{"compound": "Pb3CdS4", "space_group": "Pm-3m", "method": "DFT-LDA", "remark": "doubtful: it includes the strain energy of another functional's geometry", "energy of mixing from PbS and CdS in the Fm-3m structure [meV/atom]": 53.95}